Simulation summary

AgAl3As2Te2 [No. 42] by HSE06 hybrid DFT → calculated smallest valence-to-conduction band separation at the same k-point 1.79 eV
ordered In0.75Al0.25As [No. 215] by r2SCAN+rVV10 → lattice thermal conductivity along the most conductive direction at 300 K (BTE, r2SCAN) 17.35 W/m·K
La3AlO6 [No. 206] by HSE06 hybrid DFT → volume 15.5 Å³ per atom
Cu3Nb2O8 [No. 2] by HSE06 hybrid DFT → net magnetic moment μ 0.00 μ_B/atom
CdGe2I6 [No. 162] by HSE06 with spin-orbit coupling where it matters, averaged at 300 K → ⟨mh*⟩ (HSE06) 0.82 m0
Rb2Nb3Cl9 [No. 12] by HSE06, with r2SCAN's spin-orbit correction → calculated energy gap of the photodiode's absorbing layer 1.53 eV
RaCr2O6 [No. 63] by r2SCAN+U → bulk elastic modulus 45 GPa
CrAl3 [Pm-3m] by r2SCAN meta-GGA → net magnetic moment μ 0.73 μ_B/atom
MgPdAu4 [No. 12] by r2SCAN meta-GGA → calculated band gap 0.00 eV
ThZr2Co9 [No. 166] by r2SCAN meta-GGA → mass density 9.35 g/cm3, energy relative to competing phases 46 meV/atom, cohesive energy (E_coh) 5.13 eV per atom, density of states at the Fermi level 1.03 per eV per atom
MnTaO4 [No. 2] by r2SCAN+U (remark: without scattering by spins) → BTE-calculated LTC along the a axis at 300 K using r2SCAN+U 8.36 W/m·K, κ_lat,b (300 K, BTE, r²SCAN+U) 10.14 W/m·K, lattice thermal conductivity along the c axis at 300 K (BTE, r2SCAN+U) 6.64 W/m·K, largest principal value of the r2SCAN+U BTE lattice thermal conductivity tensor at 300 K 11.04 W/m·K, directionally averaged isotopically pure lattice thermal conductivity κ_lat at 300 K from the Boltzmann transport equation with r²SCAN+U 8.51 W/m·K
ordered AlSb0.5P0.5 [No. 122] by an optimally tuned hybrid with spin-orbit coupling → calculated band gap 1.91 eV
SbAsTe3 [No. 12] by r2SCAN+rVV10 → lowest optical phonon frequency 37 cm-1, maximum phonon frequency ω_max at Γ (with NAC) 193 cm-1
SrIrSi3 [No. 107] by r2SCAN meta-GGA → bulk elastic modulus 112 GPa
Sc2In4O9 [P-3c1] by G₀W₀@r2SCAN → calculated smallest direct gap from G₀W₀, neglecting the electron–hole interaction 4.54 eV
Hg2SiSe4 [No. 121], temperature: 300 by HSE06 hybrid DFT → c-axis lattice thermal conductivity at 300 K from the Boltzmann transport equation with HSE06 1.08 W/m·K